Calculated properties

When a surface As atom (bonded to 3 In, and to W of the adsorbate; 0.4 Å below the adsorbate-free surface's top heavy atom) beside the adsorbed product of the step WF6 → WF5* + F* on pristine InAs(110) (coverage 0.64 per nm²) is calculated with r2SCAN+rVV10 (remark: the product may have lower forms), the shortest As–In bond length is 2.69 Å, the largest bond length d(As–In) is 2.82 Å and the As–W bond length to the adsorbate is 2.49 Å.